At the HSE06 level, orthorhombic Tl₂Hg₃Ge₂Te₈ (P222, No. 16) shows a calculated minimum vertical gap between the valence and conduction bands of 1.08 eV. At the HSE06 level, monoclinic LiBe(SO₄)F (P2₁/m, No. 11) shows a calculated minimum vertical gap between the valence and conduction bands of 8.67 eV and a density of 2.56 g/cc. At the HSE06 level, tetragonal Cu₂BeSiSe₄ (I-42m, No. 121) shows a calculated minimum vertical gap between the valence and conduction bands of 1.75 eV. According to HSE06, CaTiN2 (P4/nmm) has a calculated minimum vertical gap between the valence and conduction bands of 1.98 eV, a density of 3.60 g/cc and a formation energy with respect to competing phases of -102 meV atom⁻¹. According to r2SCAN, double perovskite Ba2ScNbO6 (Fm-3m) has a calculated minimum vertical gap between the valence and conduction bands of 3.22 eV. According to HSE06, hexagonal Na₂O₂ (P-62m, No. 189) has a calculated minimum vertical gap between the valence and conduction bands of 4.43 eV, a density of 2.63 g/cc and a formation energy with respect to competing phases of -78 meV atom⁻¹. As measured, it has a density of 2.6 g/cm³ (hexagonal). According to r2SCAN+U, monoclinic Sr₂ZnMoO₆ (P2₁/c, No. 14) has a calculated minimum vertical gap between the valence and conduction bands of 2.79 eV. According to HSE06, tetragonal LiGaS₂ (I-42d, No. 122) has a calculated minimum vertical gap between the valence and conduction bands of 4.27 eV. As measured, LiGaS2 (Pna21) has a band gap of 4.15 eV. At the r2SCAN level, tetragonal Rb₂MnBr₅ (P4/mmm, No. 123) shows a calculated minimum vertical gap between the valence and conduction bands of 0.84 eV. At the HSE06 level, cubic K₃Bi shows a calculated minimum vertical gap between the valence and conduction bands of 0.78 eV. At the HSE06 level, tetragonal PON (I-4m2, No. 119) shows a calculated minimum vertical gap between the valence and conduction bands of 6.79 eV. At the HSE06 level, rhombohedral KMg₄Sb₃ (R-3m, No. 166) shows a calculated minimum vertical gap between the valence and conduction bands of 1.38 eV. At the HSE06 level, orthorhombic RbBi₂F₇ (Pmmn, No. 59) shows a calculated minimum vertical gap between the valence and conduction bands of 6.20 eV. According to HSE06, triclinic RbSbS₂ (P-1, No. 2) has a calculated minimum vertical gap between the valence and conduction bands of 2.72 eV. According to HSEsol, chalcopyrite CdSiAs₂ (I-42d, No. 122) has a calculated minimum vertical gap between the valence and conduction bands of 1.54 eV, a density of 5.17 g/cc and a formation energy with respect to competing phases of -55 meV atom⁻¹. As measured, it has a band gap of 1.55 eV (chalcopyrite, at Γ) and a density of 5.12 g/cm³ (chalcopyrite, 298 K, X-ray). According to r2SCAN, monoclinic Li₄TeO₄ (Cm, No. 8) has a calculated minimum vertical gap between the valence and conduction bands of 2.66 eV. At the HSE06 level, RbMnAs (P4/nmm) shows a calculated minimum vertical gap between the valence and conduction bands of 1.55 eV and a density of 4.30 g/cc. According to r2SCAN+U, rhombohedral NiCoO₂ (R-3m, No. 166) has a calculated minimum vertical gap between the valence and conduction bands of 3.20 eV. According to HSE06, Li3BaAgS3 (Pmm2) has a calculated minimum vertical gap between the valence and conduction bands of 2.64 eV and a density of 3.90 g/cc. At the r2SCAN+U level, monoclinic RbCrCl₃ (Cc, No. 9) shows a calculated minimum vertical gap between the valence and conduction bands of 1.05 eV. According to r2SCAN+U, monoclinic LiCr₂F₆ (Pc, No. 7) has a calculated minimum vertical gap between the valence and conduction bands of 1.03 eV. At the HSE06 level, tetragonal LiInF₄ (I4₁/a, No. 88) shows a calculated minimum vertical gap between the valence and conduction bands of 7.02 eV. According to r2SCAN, monoclinic KMo₂Cl₃F₄ (C2, No. 5) has a calculated minimum vertical gap between the valence and conduction bands of 2.41 eV. According to HSE06, orthorhombic LiBF₄ (C222₁, No. 20) has a calculated minimum vertical gap between the valence and conduction bands of 10.71 eV.